Computed values

Formula & Symmetry & System & Functional & Remark & Result \\
\hline
niobium pentachloride & P6_3/mmc & - & rev-vdW-DF2 & doubtful & hole eff. mass (directional harmonic avg.) 4.546 m_e \\
Ga2Y3SiGe & Cm & - & DFT-r2SCAN & - & mass per unit volume 5.500 g/cm^3; average distance from each atom to its closest neighbor 2.687 Å; a 10.66 Å; b 4.235 Å; unit-cell parameter c 7.385 Å; angle between the a and c axes of the conventional cell 113.3 deg \\
lead cyanamide & P6_3/mmc & - & r2SCAN0 & - & calculated bandgap energy 2.08 eV \\
CrCoLi2O4 & C2/m & +0.5% uniaxial deformation along [001] & DFT-HSE06 & - & net magnetization 0.00 μ_B/atom \\
CuIrS4 & Cmmm & - & SevenNet-l3i5 (machine-learned potential) & - & lowest zone-centre optic mode frequency (negative when imaginary) -73.84 1/cm \\
AlAu3 & I4/mmm & - & EAM (force field) & - & V/N 16.9 Å³ per atom \\
InPd2AgAu & R3m & - & DFT-HSE06 & doubtful: it includes the strain energy of another functional's geometry & E_f -0.16 eV atom⁻¹ \\
potassium tetrachloroaurate & C2/c & - & SCAN & - & calculated bandgap energy 2.26 eV \\